Calculated properties

Mo3W5N8 [No. 12] by PET-OMat-S (machine-learned potential) => lowest optical phonon at the zone centre (negative if imaginary) -77.33 cm⁻¹
β-lithium metaaluminate, at the lattice parameters of LiGaO2 by DFT (PBEsol) => lowest optical phonon at the zone centre (negative if imaginary) 183.8 cm⁻¹, mean electronic relative permittivity 2.823, long-wavelength refractive index (mean over directions) 1.680 [experiment: unstrained LiAlO2 (orthorhombic, Pna21): refractive index 1.615 (at 589 nm, greatest principal value)]
Cd2SSe [No. 156], -3% (0001) biaxial strain by DFT (PBEsol) => lowest optical phonon at the zone centre (negative if imaginary) 33.78 cm⁻¹
zinc-blende ZnS [No. 216], -1.5% (001) biaxial strain by BLYP => lowest optical phonon at the zone centre (negative if imaginary) 245.7 cm⁻¹
Ga6ScInN8 [No. 166] by SevenNet-0+D3(BJ) (machine-learned potential) => lowest optical phonon at the zone centre (negative if imaginary) 42.24 cm⁻¹
Y2ScInN4 [No. 139], -2% (110) biaxial strain by PET-OMAD-S+D3(BJ) (machine-learned potential) => lowest optical phonon at the zone centre (negative if imaginary) 128.6 cm⁻¹
In5PAs4 [No. 8] by GFN1-xTB (tight binding) => lowest optical phonon at the zone centre (negative if imaginary) 21.68 cm⁻¹
indium(III) arsenide [No. 194] by DFT (PBEsol) => lowest optical phonon at the zone centre (negative if imaginary) 75.06 cm⁻¹
rutile iridium dioxide by DFT (PBEsol) => lowest optical phonon at the zone centre (negative if imaginary) 177.2 cm⁻¹
GaB2AsSb2 [P3m1] by PET-OMat-S (machine-learned potential) => lowest optical phonon at the zone centre (negative if imaginary) 55.25 cm⁻¹
PbZnSeTe [No. 160] by DFT (r2SCAN) => lowest optical phonon at the zone centre (negative if imaginary) 24.13 cm⁻¹
SnCaHf2O6 [No. 38] by SevenNet-l3i5 (machine-learned potential) => lowest optical phonon at the zone centre (negative if imaginary) -104.8 cm⁻¹